| crystal | symmetry | functional | formation energy [eV per atom] |
|---|---|---|---|
| CuNiHf4 | #123 | HSE | -0.19 |